Within harmonic transition-state theory on r2SCAN+rVV10//rev-vdW-DF2, the bond scission of adsorbed CH2CH(O)CCH that gives CHCCH(CH)O* and H* on rhodium (100) (remark: the same calculation in rev-vdW-DF2 missed its lab check on barriers) is found to have a log10(k_f/s⁻¹) at 200 °C of 9.4, a log10(k_f/s⁻¹) at 300 °C of 10.1, a log10(k_f/s⁻¹) at 400 °C of 10.6 and a base-10 logarithm of the per-site reverse rate constant in s⁻¹ at 300 °C and unit coverages of 8.1.

Within harmonic transition-state theory on r2SCAN+rVV10//rev-vdW-DF2, the Langmuir–Hinshelwood step CH3OH* + Cl* → CH3O* + HCl* on the (321) surface of Mo precovered with 7.2 Cl per nm² (surface cell area 1.11 nm²) (remark: the same calculation in rev-vdW-DF2 missed its lab check on clean surfaces' barriers; the barrier may be too high, as the path starts above the reactants' lowest state) is found to have a log10 of the forward rate constant in site⁻¹ s⁻¹ at 200 °C and unit coverages of 0.7, a log10 of the forward rate constant in site⁻¹ s⁻¹ at 300 °C and unit coverages of 2.7, a log10 of the forward rate constant in site⁻¹ s⁻¹ at 400 °C and unit coverages of 4.1 and a base-10 logarithm of the per-site reverse rate constant in s⁻¹ at 300 °C and unit coverages of 8.3.

Within harmonic transition-state theory on optB88-vdW//rev-vdW-DF2, the reaction Ir(hfac)(CO)2* → Ir(CO)2* + hfac* on Ir(111) precovered with 11.2 Al per nm² (1.61 nm² cell, hfac: hexafluoroacetylacetonate) (remark: the same calculation in rev-vdW-DF2 missed its lab check on clean surfaces' barriers; the surface itself rearranges; it may split as it lands; the search may have missed a lower arrangement of the layer; the saddle is mainly another motion than the bond's breaking; may be too fast, as any rise to the separated fragments isn't counted; further bonds break past the saddle) is found to have a log10(k_f/s⁻¹) at 200 °C of 11.3, a log10(k_f/s⁻¹) at 300 °C of 11.5 and a log10(k_f/s⁻¹) at 400 °C of 11.7.

the reaction CH3OH* → CH3* + OH* on Ru(0001) precovered with 1.3 dmbd per nm² (1.59 nm² cell, dmbd: 2,3-dimethylbutadiene) was studied in harmonic transition-state theory on RPBE//rev-vdW-DF2 (remark: only an estimate, as no saddle converged), where its log10(k_f/s⁻¹) at 200 °C equals -1.3, its log10(k_f/s⁻¹) at 300 °C equals 1.2, its log10(k_f/s⁻¹) at 400 °C equals 2.9, its base-10 logarithm of the per-site reverse rate constant in s⁻¹ at 300 °C and unit coverages equals -4.0 and its log10 of the reactive sticking coefficient at 300 °C, neglecting site blocking by the layer equals -15.6.